Computed values

| Crystal | Space group | Theory | Result |
|---|---|---|---|
| YSiTe3 | P-31m | r2SCAN+rVV10 | ρ_calc 4.98 g/cc; decomposition energy ΔEd (compound minus competing phases) 7 meV atom⁻¹; E_coh 4.22 eV per atom |
| Ra₄CoO₆ | R-3c | DFT (r2SCAN) | ρ_calc 8.78 g/cc; E_coh 4.68 eV per atom |